We ran r2SCAN shifted to the HSE06 gap on SrThF6 [Fm-3m] and found that its direct absorption edge (α = 10 μm⁻¹) is 9.64 eV, its optical absorption coefficient for vertical transitions at a wavelength of 589 nm is 0.00 per μm and its ideal solar cell efficiency for a 0.5 μm thick absorber with direct absorption only is 0.0 %. When Rb4Pa3UO12 [Im-3m] is calculated with r2SCAN shifted to the HSE06 gap, the direct absorption edge (α = 10 μm⁻¹) is 6.05 eV, the optical absorption coefficient for vertical transitions at a wavelength of 589 nm is 0.00 per μm and the ideal solar cell efficiency for a 0.5 μm thick absorber with direct absorption only is 0.0 %.